Simulation summary

| Compound | Space group | Functional | ρ [g/cm^3] | E<sub>hull</sub> (compound itself excluded from the hull) [meV per atom] | E<sub>coh</sub> per atom [eV/atom] |
|---|---|---|---|---|---|
| La<sub>2</sub>FeGaO<sub>6</sub> (lanthanum iron gallium oxide) | R-3, rhombohedral | r²SCAN | 6.91 | 18 | 6.10 |